Computed values

Calculations on C2H5OH adsorbed on clean TaC(100) (adsorbed as the whole molecule, 0.78 per square nanometre) with vdW-DF2 yield a shortest bond from adsorbate O to surface Ta of 2.38 Å.